With r2SCAN+rVV10//rev-vdW-DF2, we obtain for Al(N(CH3)2)3 adsorbed on Al/Ni-terminated NiAl(110) precovered with 6.1 Cl per nm² (1.64 nm² surface supercell) (remark: the same calculation in rev-vdW-DF2 missed its lab check on clean surfaces; the search may have missed a lower arrangement of the layer) an adsorption energy E_ads (negative = bound) of -2.57 eV and a change in adsorption energy relative to the clean surface (positive = weaker binding) of 0.19 eV.

With r2SCAN, we obtain for oxygen vacancy in amorphous In–Zn–O (In:Zn = 1:1) (structure 3, 162 atoms per cell) (remark: a learned potential made the glass; not checked against measurements; the RPA puts such levels lower in energy; the neutral vacancy may ionise in a larger cell) a depth of the thermodynamic transition level ε(+2/0) below the CBM, using the most stable site for each charge of -0.82 eV.

With r2SCAN+rVV10, we obtain for a free-standing (100) slab of tetragonal (P42/nmc) Hf0.5Zr0.5O2 with 8 cation layers (indices in the a, b, c = 3.6, 3.6, 5.2 Å setting, Hf/Zr alternating plane by plane, after adsorption of 3 HF per side per 37 Å² cell) (remark: not checked against measurements; it may have no barrier to the lower form; sensitive to the arrangement of H; only metastable) a distance between cation planes 7 and 8, counting from the side with the higher vacuum potential of 1.669 Å.

With r2SCAN, we obtain for an O atom (bonded to 3 Ga; 2.87 Å from the defect) at an O vacancy (charge 0; the missing O was bonded to 3 Ga; nearest metals Ga at 1.4 Å, Ga at 1.7 Å, Ga at 2.0 Å, Ga at 3.3 Å and Ga at 3.7 Å) in amorphous In-Ga-Zn-O (In:Ga:Zn = 1:4:1) (remark: not checked against measurements; a learned potential made the glass; includes a lasting rearrangement of the glass; with the core hole its sign may differ) an O 1s XPS binding energy shift (initial-state approximation) referenced to the mean of all O sites in the defect-free film of 0.35 eV and an O 1s binding energy shift in the initial-state approximation, relative to the same atom without the defect of 0.25 eV.

With HSE06 ΔSCF, we obtain for an O atom (bonded to 2 Si at 1.64 to 1.66 Å with an angle of 143°; 1.1 Å from the defect's centre; 2.2 Å into the Si from the interface) at a Si vacancy (charge +2; 2.1 Å into the Si from the interface) in a stack of SiO2 on Si(001) under 1.5% biaxial tension (remark: atoms' shifts narrowly missed their lab check; one small model of the interface; atoms move off their sites; includes this model's interface dipole) an O 1s binding energy shift relative to the average inside the defect-free amorphous SiO2 of -0.72 eV.

With r2SCAN, we obtain for cleavage through a sheet of P on Si sites in the (111) plane of Si (space group Fd-3m) (7.8 P per nm² or 1 per primitive cell of the plane, neutral cell, cut between atomic planes 2.36 Å apart, with P on the relaxed surface after cleaving) a Bader charge on P of -1.03 e, a nearest P–Si separation of 2.392 Å, a z(P) − z(topmost host atom) of 0.89 Å and a P magnetic moment of 0.00 Bohr magnetons.

Calculations on Hg(C2O4)(OH)(H2O)⁻ (aq) (seesaw, singlet, ligand bound by 2 carboxyl O; ligand, in any protonation state: oxalate) with ωB97M-V/SMD//B3LYP-D4 with 12 explicit outer waters yield a net intrinsic atomic orbital charge of the outer-sphere water molecules of -0.28 e.

With r2SCAN on r2SCAN+rVV10 geometries, we obtain for Zr_Al at the 180° (21-30) domain wall in wurtzite AlN (IDB* model, kink interval 2½ cells, step mechanism: kink motion, charge: +1, wall area per defect: 123 Å²) (remark: not checked against measurements; uncorrected for its images' field, which can attract the wall) a defect-to-DW binding energy (positive means attraction) of 0.057 eV and an absolute difference in defect energy between the two domains of 0.000 eV.

With r2SCAN, we obtain for an In atom (with a share of the trapped electrons; neighbours O at 2.18, 2.23, 2.25, 2.26 and 2.34 Å; nearest metal In at 2.78 Å; 1.97 Å from the defect) at an O vacancy with one H 2.3 Å away (charge -1; as H on metal; the missing O was bonded to 3 In; the metals nearest to the vacant site are In at 1.3 Å, In at 2.0 Å, In at 2.5 Å, In at 3.7 Å and In at 3.8 Å) in amorphous In-Ga oxide (In:Ga = 3:1) (remark: a learned potential made the glass; the structure isn't a minimum in HSE06; it may ionize in a larger cell; metals trap two of the electrons, and in HSE06 such forms are almost never as stable as charge +1) a Δn_s in the atomic sphere relative to the same atom without the defect of 0.10.

Calculations on the band of the antisymmetric C-H stretch of CH3 bonded to C (2 modes per cell) at the reacting site after the step N-H* + Ru(EtCp)(dmpd) → N-Ru(EtCp)* + Hdmpd (dmpd = 2,4-dimethylpentadienyl) on (0001) face of beta-Si3N4 carrying 6.0 NH2 sites and 6.0 NH sites per nm² (1.5 nm² supercell) with rev-vdW-DF2 (remark: the product may have lower forms) yield a mean internuclear distance r of the bonds taking part in the stretch of 1.102 Å.

Calculations on the product complex of the gas-phase ligand exchange RuOF4 + Al(C2H5)3 → RuO(C2H5)F3 + Al(C2H5)2F (singlet) with ωB97X-D3(BJ) yield a ΔS(298 K, 1 bar) relative to separated reactants of -186.7 J/(mol K), a length of the extra fluorine-aluminum bond connecting the two reaction partners of 1.82 Å, an order of the additional fluorine-aluminum bond between the two reacting species from Mayer analysis of 0.55 and a net Hirshfeld charge on the first reactant moiety of -0.18 e.

With r2SCAN-D4/SMD//B3LYP-D4, we obtain for the Si(GeH3)(OH)2-GeH3 + H2O2 reaction in water (Si–Ge bond oxidation, cluster model of SiGe) (1 mol/L etchant, direct one-step oxidation, no extra explicit H2O) (remark: this method missed its lab check) a G_rel of the reactant complex (RC) at 25 °C, with the infinitely separated reactants set to zero of 20.3 kJ/mol, a Gibbs energy of the transition state relative to the separated reactants (Si-O forms, Ge-O forms, Si-Ge breaks, O-O breaks and H transfer, 25 °C) of 69.2 kJ/mol and a Gibbs energy ΔG of the post-reactive complex relative to the reactants at infinite separation (25 °C) of -455.6 kJ/mol.